Simulation summary

GaCo₃Ti₂ (space group P3̄m1, No. 164) by r²SCAN => V/N 12.6 A^3/atom
Re₂TiB₄ (space group Immm, No. 71) by r²SCAN => V/N 9.3 A^3/atom